Simulation summary

Task: estimate the PBEsol+DMFT result for CoNbP (010) [No. 62] (slab thickness = 3.6 Å).
Answer: largest paramagnetic-state d-shell local moment at long times 0.151 μ_B and largest unscreened (instantaneous) d-shell local moment 1.717 μ_B